Calculated properties

At the r²SCAN+rVV10 level, the TiAl3(101)/CuBSe2(110) interface shows a shortest interatomic distance across the interface of 2.17 Å and a potential step due to the interface dipole of 0.191 eV.
At the r²SCAN+rVV10 level, the CuAl(11-2)/KYS2(10-14) interface (remark: this method failed a lab check: work of separation) shows a work of interfacial separation of 0.891 J/m².
At the r²SCAN level, orthorhombic ScAlSi (space group Cmcm) shows a crystal density of 3.22 g/cm3, an energy above the convex hull of competing phases of 11 meV/atom, an energy of cohesion of 4.71 eV/atom and a DOS at the Fermi level of 0.30 per eV per atom.
At the r²SCAN level, the In2AsP(001)/NiGe interface shows an interface energy per unit area of 1.00 J/m².
According to r²SCAN+rVV10 with HSE06 band edges, Pm-3m MgAu(111) on Pnma BaSi2O5(100) (remark: this method failed a lab check: a barrier's change between two metals on one substrate) has an n-type Schottky barrier height of 1.27 eV and a p-type Schottky barrier height of 5.41 eV.
According to r²SCAN+rVV10 with HSE06 band edges, a Pd(100)/BeAl2O4(100) stack (remark: this method failed a lab check: a barrier's change between two metals on one substrate) has an n-type Schottky barrier height of 5.82 eV and a p-type Schottky barrier height of 2.59 eV.
At the r²SCAN+rVV10 with HSE06 band edges level, BaMg2P2(10-11) on top of InP(100), coincidence cell 4 shows an E_v(BaMg2P2) - E_v(InP) of 0.143 eV and an E_c(BaMg2P2) - E_c(InP) of 0.518 eV.
According to r²SCAN+rVV10, the ZnSe(110)/SrTiO3(100) interface, coincidence cell 3 has a work of interfacial separation of 0.639 J/m², a shortest interatomic distance across the interface of 1.94 Å and a potential step due to the interface dipole of 2.42 eV.